HSE06 (relaxed in HSE06) + transition-state theory with r2SCAN prefactors run on F interstitial in low-density amorphous InGaZnO₄ (5.24 g/cm³), site-averaged (remark: a learned potential made the glass; not checked against measurements; a lower hop is often missed; one hop doesn't show how mobile it is) finished: log10(rate/s⁻¹) of the lowest-barrier F hop to a new site, q = -1, T = 100 °C = 0.4, log10(rate/s⁻¹) of the lowest-barrier F hop to a new site, q = -1, T = 250 °C = 3.9, log10(rate/s⁻¹) of the lowest-barrier F hop to a new site, q = -1, T = 400 °C = 5.8